Calculated properties

Q: What does evGW0 from r2SCAN give for rhombohedral YIn(BO3)2 (R-3, rhombohedral)?
A: The minimum direct band gap (evGW0) is 7.52 eV.

Task: estimate the evGW0 from r2SCAN result for rhombohedral ScIn(BO3)2 (R-3, rhombohedral).
Answer: minimum direct band gap (evGW0) 7.43 eV

Q: What does evGW0 from r2SCAN give for monoclinic MgBeSiO4 (Pc, monoclinic)?
A: The minimum direct band gap (evGW0) is 8.98 eV.

Q: What does evGW0 from r2SCAN give for tetragonal Li2CdSiTe4 (I-42m, tetragonal)?
A: The minimum direct band gap (evGW0) is 2.78 eV.

Q: What does evGW0 from r2SCAN give for CaLaMgTaO6 (P21)?
A: The minimum direct band gap (evGW0) is 7.38 eV.